adsorbed CNH2 on Si-terminated C54-TiSi2(111) / optB88-vdW//rev-vdW-DF2 (remark: the same calculation in rev-vdW-DF2 missed its lab check) / E_form (ref. CH4(g), NH3(g), H2(g)) 1.81 eV